First-principles data

Crystal  Symmetry  System  Theory  Remark  Result  lab value
ordered In$_{0.2}$Ga$_{0.4}$Al$_{0.4}$Sb  Cm  neutral Ga on the Al site (Ga$_\text{Al}$) (site 2 of 2), pure-element reservoirs, 30-atom supercell  PET-OMAD-S (machine-learned potential)  -  formation energy E$_f$ 0.0 eV  -
ordered Mg$_{0.25}$Zn$_{0.75}$O  P3m1  In atom occupying a Zn lattice site (In$_\text{Zn}$) (site 2 of 3), 16.7% In doping  PBEsol  doubtful  total spin magnetic moment of the cell 0.140 μ_B; maximum spin magnetic moment on a single atom 0.035 μ_B  -
silver subfluoride (Ag$_2$F)  -  neutral Ag self-interstitial (Ag$_\text{i}$), supercell of 27 atoms  PBEsol  -  maximum host-atom displacement 1.545 Å  -
AlB$_2$P$_3$  P3m1  (11$\bar{2}$0) slab, 6.8 Å slab  PBE+D3  doubtful: it includes the strain energy of another functional's geometry  E$_{surf}$ 1.1 J m-2  -
BaCuP  P63/mmc  (11-20) surface, 6.3 Å film  PBE  -  theoretical bandgap energy 0.4 eV  -
ReAg2Cl6  R-3  sheet, 1 layer  LDA  -  net spin moment 0.0 Bohr magnetons per atom  -
GaAl$_5$P$_6$  Pm  S atom occupying a P lattice site (S$_\text{P}$) (site 6 of 6), 1-in-12 replacement  PBEsol  -  a 6.698 Å; b lattice parameter 3.862 Å; c lattice constant 9.404 Å; average nearest-neighbor distance at the 4-coordinate dopant site 2.426 Å; change in average atomic volume -0.696 %  -
PbHCl  P6$_3$/mmc  neutral F interstitial defect (F$_\text{i}$), pure-element reservoirs, 24-atom supercell  r²SCAN  doubtful: it includes the strain energy of another functional's geometry  formation energy E$_f$ -2.2 eV  -
ordered Cd$_{0.375}$Hg$_{0.125}$Zn$_{0.5}$Se  R3m  neutral Zn vacancy (V$_\text{Zn}$) (site 2 of 2), supercell of 32 atoms  PBE  -  mean outward NN displacement Δr around the defect -0.065 Å; maximum host-atom displacement 0.299 Å  -
TiGeSb  P4/nmm  (1 0 0) slab, 3.7 Å slab  PBEsol  -  E$_{surf}$ 1.3 J m-2  -
SnSi3  P-3m1  (10-10) surface, 14.0 Å film, hydrogen-capped  HSE03  doubtful: the step to a band edge, which was taken from another method's bands, may not hold here  electron affinity 3.8 eV  -
SnSi$_5$C$_6$  Pm  -  PET-MAD-S 1.6 (machine-learned potential)  -  Hill shear modulus 157.6 GPa; VRH-averaged elastic modulus E 373.1 GPa; highest phonon frequency at q = 0 for the cell used in the calculation 891.1 1/cm  -
α-Ti  P6$_3$/mmc  -  WC  -  mean density of states in a window of roughly ±0.2 eV centred on E$_F$ 1.104 states/eV per atom; mean carrier speed at the Fermi energy 2.688 10⁵ m/s  -
2H-WTe$_2$  -  sheet, number of layers: 3  LDA (VWN)  -  theoretical bandgap energy 0.9 eV  WTe2 (1T'): band gap 0.06 eV (monolayer, film, epitaxial, approximate, spin-orbit gap, STS and ARPES)
InGaNAs  P3m1  (11-20) surface, 7.5 Å film  PBEsol  -  E$_{vac}$ − E$_{VBM}$ 5.1 eV  -
ordered Hf$_{0.5}$Zr$_{0.5}$GeO$_4$  I$\bar{4}$  -  LDA  doubtful: it includes the strain energy of another functional's geometry  ΔE$_f$ -3.0 eV per atom  -